Calculated properties

| compound | space group | system | functional | magnetic moment [μB/atom] | expt. |
|---|---|---|---|---|---|
| FeCo2Ga | Fm-3m | at 6 GPa | PBEsol | 1.24 | FeCo2Ga (Fm-3m) at ambient pressure: saturation moment per atom = 1.29 μB |